Simulation summary

perovskite F3KMg (under biaxial strain of +3% in the (001) plane, other dimensions fixed) was studied in DFT-PBEsol, where its calculated E_gap equals 6.7 eV.